DFT results

hexagonal titanium silicide Ti$_{5}$Si$_{3}$ (P6$_{3}$/mcm), Ca solute, rich limits set by the pure elements or spontaneous vacancies, ignoring other compounds by r²SCAN (remark: this method missed its lab check; this route is in doubt) -> equilibrium activation energy for diffusion by the Ti vacancy mechanism, relative to its most stable site (Ti-rich limit) 5.65 eV, Q (V_Ti mechanism, equilibrium, Si-rich, from the most stable site) 4.35 eV